Mo2 O7 Sm2 (No. 88) was studied in r²SCAN+U, where its VBM offset between the two spin channels equals 2.06 eV and its onset of opposite-spin states above the bottom of the conduction band equals 1.31 eV.
Within r²SCAN+U, F3 Mn1 (No. 136) is found to have a magnetization M of 0.00 Bohr magnetons per atom.
Nb1 V14 W1 (No. 65) was studied in DFT-r2SCAN, where its mean Nb Bader volume equals 17.1 Å3, its mean V Bader volume equals 13.2 Å3 and its mean W Bader volume equals 21.6 Å3.
Within r²SCAN+rVV10, Ba1 Rh1 Sb1 (No. 14) is found to have a worst-axis ρ<sub>0λ</sub> of 90.9 ×10⁻¹⁶ Ω m².
Within r²SCAN shifted to the HSE06 gap, Al5P3S3 (Pmm2) is found to have a refractive index along the a axis at 589 nm of 2.52, a RI at 589 nm (along b) of 2.52 and a c-axis refractive index at 589 nm of 2.53.
Within DFT-r2SCAN, Ag2 Al1 Cu1 O4 (No. 10) is found to have a stiffness coefficient c<sub>44</sub> of 15.4 GPa, a stiffness coefficient c<sub>55</sub> of 15.5 GPa, a stiffness coefficient c<sub>66</sub> of 90.6 GPa, a stiffness coefficient c<sub>15</sub> of -0.5 GPa, a stiffness coefficient c<sub>25</sub> of 1.9 GPa and a stiffness coefficient c<sub>35</sub> of -0.1 GPa.
Within r²SCAN+rVV10, Cs2YPaS4 (P2/m) is found to have an electric field gradient V<sub>zz</sub> at Y of 1.97 ×10²¹ V/m² and an asymmetry parameter η of the Y EFG tensor of 0.16.
Cd2 Cl8 Na1 Sc1 (No. 10) was studied in r²SCAN+rVV10, where its E(VB) − E(VB−1) equals 0.00 eV.
Within DFT-r2SCAN, Al4 Ca2 Ni1 Sn2 (No. 139) is found to have an interband imaginary permittivity ε″ at 0.5 eV of 24, an interband imaginary permittivity ε″ at 0.75 eV of 23, an interband imaginary permittivity ε″ at 1 eV of 11, an interband imaginary permittivity ε″ at 1.25 eV of 10, an interband imaginary permittivity ε″ at 1.5 eV of 10 and an interband imaginary permittivity ε″ at 2 eV of 22.
Within DFT-r2SCAN, ordered RbMg<sub>0.5</sub>Zn<sub>1.5</sub>F<sub>6</sub> (No. 166) is found to have a mean Rb Bader volume of 29.7 Å3, a mean Mg Bader volume of 4.4 Å3, a mean Zn Bader volume of 7.5 Å3 and a mean F Bader volume of 14.9 Å3.
Pt3 Y2 Zn5 (No. 36) was studied in DFT-r2SCAN, where its density of states at the Fermi level equals 0.40 per eV per atom.
K2 Pu1 Sn1 Te4 (No. 10) was studied in r²SCAN+rVV10, where its number of 3p electrons per potassium atom in filled states equals 6.0, its K 3p-band center vs. E<sub>F</sub> (occupied states) equals -14.21 eV, its number of 6d electrons per plutonium atom in filled states equals 2.2, its number of 5f electrons per plutonium atom in filled states equals 5.3, its Pu 5f-band center vs. E<sub>F</sub> (occupied states) equals -0.92 eV and its number of 5s electrons per tin atom in filled states equals 1.7.